We ran MS1 on Ru2AgNi [P4mm] and found that its ΔHf is 0.29 eV atom⁻¹.